DFT-r2SCAN run on Na4NiOF4 (P4/nmm) finished: density = 3.58 g/cm³, energy above competing phases = 62 meV/atom, cohesive energy = 4.06 eV/atom
DFT-r2SCAN run on technetium phosphide (Tc3P) (Pnma) finished: density = 9.86 g/cm³, cohesive energy = 5.85 eV/atom, states at Fermi level = 0.738 per eV per atom